Computed values

[DFT (LDA)] rhombohedral zirconium ditelluride (space group R-3m, rhombohedral), P = 3 GPa: N(E) within ~0.2 eV of EF = 0.329 states/eV per atom, avg. Fermi velocity vF = 5.565 10⁵ m/s
[DFT-PBEsol] tetragonal FePd2Cu (space group P4/mmm, tetragonal), uniaxial strain ∥ [001]: +1.5%, transverse dimensions constant: N(E) within ~0.2 eV of EF = 0.679 states/eV per atom, avg. Fermi velocity vF = 4.483 10⁵ m/s, spin polarization near the Fermi level = -49.47 %, maximum atom-resolved spin moment = 3.022 μB, total energy per atom referenced to zero strain = 2.048 meV atom⁻¹, axial stress under uniaxial loading (tensile positive) = 3.360 GPa
[DFT-r2SCAN] Sc3GeS2 (space group P-3m1): N(E) within ~0.2 eV of EF = 0.350 states/eV per atom, direction-averaged Drude plasma frequency = 3.666 eV, bare in-plane plasma frequency ωp,ab = 3.887 eV, c-axis Drude plasma frequency = 3.176 eV, ρ × λ (directional average) = 20.26 10⁻¹⁶ Ω m², product of resistivity and electron mean free path in the ab plane = 18.12 10⁻¹⁶ Ω m²
[r2SCAN-L] rhombohedral Ca2Rh3As (space group R-3m, rhombohedral): N(E) within ~0.2 eV of EF = 0.521 states/eV per atom
[DFT-PBEsol] La2CoSn (space group R3m): N(E) within ~0.2 eV of EF = 0.901 states/eV per atom, avg. Fermi velocity vF = 2.441 10⁵ m/s
[DFT (LDA)] trigonal TiSn2S6 (space group P-31m, trigonal) (remark: doubtful): N(E) within ~0.2 eV of EF = 0.151 states/eV per atom
[DFT-r2SCAN] hexagonal IrSb (space group P63/mmc, hexagonal), ε_[1-100] = +3.6%, uniaxial: N(E) within ~0.2 eV of EF = 0.458 states/eV per atom, avg. Fermi velocity vF = 7.779 10⁵ m/s, total energy per atom referenced to zero strain = 10.54 meV atom⁻¹, axial stress under uniaxial loading (tensile positive) = 5.041 GPa
[TPSS] tetragonal AuSn2In (space group P4/mmm, tetragonal): N(E) within ~0.2 eV of EF = 0.401 states/eV per atom
[DFT-r2SCAN] cubic HfPd3 (space group Pm-3m, cubic): N(E) within ~0.2 eV of EF = 0.196 states/eV per atom, avg. Fermi velocity vF = 3.524 10⁵ m/s, direction-averaged Drude plasma frequency = 2.595 eV, ρ × λ (directional average) = 50.47 10⁻¹⁶ Ω m²
[LAK] cubic Y6Al2C (space group Fm-3m, cubic), fixed Y6Al2O cell: N(E) within ~0.2 eV of EF = 0.689 states/eV per atom
[DFT-PBEsol] monoclinic Nb3W5 (space group C2, monoclinic): N(E) within ~0.2 eV of EF = 0.461 states/eV per atom, polycrystalline shear modulus in the Voigt-Reuss-Hill approximation = 110.6 GPa, Hill-averaged Young's modulus = 291.6 GPa, VRH Poisson's ratio = 0.318, longitudinal sound speed in the polycrystalline material = 5.209 km/s, vt (polycrystal) = 2.688 km/s
[DFT-PBEsol] WRuCoNi (space group Pmmm): N(E) within ~0.2 eV of EF = 0.676 states/eV per atom, avg. Fermi velocity vF = 2.880 10⁵ m/s, spin polarization near the Fermi level = -26.94 %, polycrystalline shear modulus in the Voigt-Reuss-Hill approximation = 153.4 GPa, Hill-averaged Young's modulus = 393.3 GPa, maximum atom-resolved spin moment = 0.560 μB